According to RPBE//rev-vdW-DF2, RuCp2 adsorbed on Ru(10-11) (remark: the same calculation in rev-vdW-DF2 missed its lab check) has an adsorption energy (negative if bound) of 0.29 eV and a formation energy (against Ru(s), CH4(g) and H2(g)) of 13.28 eV.